First-principles data

Q: What does r²SCAN give for 6H-CaAlSi?
A: The average Bader charge of Ca is 1.36 e, the average Bader charge of Al is 1.19 e and the average Bader charge of Si is -2.55 e.

Q: What does r²SCAN give for Ni2GeTe [Pmmn]?
A: The volume-normalised absorption cross-section of a small spherical particle in water over 400–700 nm is 20 μm²/μm³ and the volume-normalised absorption cross-section of a small spherical particle in water over 700–1350 nm is 4.4 μm²/μm³.

Q: What does r²SCAN give for RhPd2Al4 [Cmmm]?
A: The interband ε2 at 0.5 eV is 62, the interband ε2 at 0.75 eV is 37, the interband ε2 at 1 eV is 24, the interband ε2 at 1.25 eV is 18, the interband ε2 at 1.5 eV is 16 and the interband ε2 at 2 eV is 11.

Task: estimate the r²SCAN result for Y3IrAu2 [P4/mmm].
Answer: density of electronic states at εF 0.58 per eV per atom

Q: What does r²SCAN give for ScPtSi [P-6m2]?
A: The interband ε2 at 3 eV is 12 and the interband ε2 at 5 eV is 11.

Task: estimate the r²SCAN result for Zr4SnGe [P4/mcc].
Answer: ⟨V_Bader⟩(Zr) 19.6 Å3, ⟨V_Bader⟩(Sn) 27.0 Å3 and ⟨V_Bader⟩(Ge) 23.3 Å3

Q: What does r2SCAN+rVV10 give for LaSn2Bi2 [Cmcm]?
A: The interband ε2 at 0.5 eV is 126, the interband ε2 at 0.75 eV is 73, the interband ε2 at 1 eV is 56, the interband ε2 at 1.25 eV is 45, the interband ε2 at 1.5 eV is 38 and the interband ε2 at 2 eV is 25.

Q: What does r²SCAN give for FeIr2Ge4 [C2/m]?
A: The G is 55.6 GPa, the Young's modulus E is 142 GPa, the Poisson's ratio σ is 0.27, the crystallographic density Dx is 10.2 g/cm³, the hydrostatic bulk modulus is 103 GPa and the universal anisotropy index A^U is 0.59.

Q: What does r²SCAN give for SrFe2C2 [I4/mmm]?
A: The density of electronic states at εF is 0.22 per eV per atom.

Q: What does r²SCAN give for Y3AlN2 [P63/mmc]?
A: The G is 73.8 GPa, the Young's modulus E is 181 GPa, the Poisson's ratio σ is 0.22, the crystallographic density Dx is 4.84 g/cm³, the hydrostatic bulk modulus is 109 GPa and the universal anisotropy index A^U is 0.01.

Task: estimate the r²SCAN result for NbPtCu [P-6m2].
Answer: minimum platinum–copper bond distance d_min 2.51 angstrom and shortest Nb–Nb distance 2.72 angstrom

Task: estimate the r2SCAN+rVV10 result for Na(CH4ON2)Cl·H2O [C2].
Answer: electron effective mass m* 0.58 m₀

Task: estimate the r²SCAN result for Sc2TiMnSi2 [P-4m2].
Answer: plasma frequency 2.48 eV, root mean square (RMS) electron velocity on the Fermi surface 2.79 ×10⁵ m/s, product of electrical resistivity ρ and carrier mean free path λ 23.5 ×10⁻¹⁶ Ω m², lowest free-carrier plasma energy 1.34 eV, max. plasma freq. 2.89 eV and ρλ along the most favorable axis 17.5 ×10⁻¹⁶ Ω m²

Task: estimate the r²SCAN result for HfTaMo [I4mm].
Answer: ⟨V_Bader⟩(Hf) 15.8 Å3, ⟨V_Bader⟩(Ta) 19.1 Å3 and ⟨V_Bader⟩(Mo) 20.1 Å3

Task: estimate the r²SCAN result for ZrTa2Mo [Immm] (remark: metallic, and in good metals electrons carry most of the heat).
Answer: bulk modulus divided by modulus of rigidity 2.59, longitudinal wave velocity 4.61 km s⁻¹, shear wave velocity 2.33 km s⁻¹, Debye-averaged speed of sound 2.61 km s⁻¹, Debye temperature 294 K and amorphous limit of the lattice thermal conductivity 0.74 W/(m K)

Task: estimate the r2SCAN+U result for Li2CdPuCl8 [P2/m].
Answer: average Bader charge of Li 0.92 e, average Bader charge of Cd 1.24 e, average Bader charge of Pu 2.31 e and average Bader charge of Cl -0.67 e